ordered K0.5Li0.5BeAs [No. 164] / r2SCAN meta-GGA / theoretical lowest direct bandgap 1.97 eV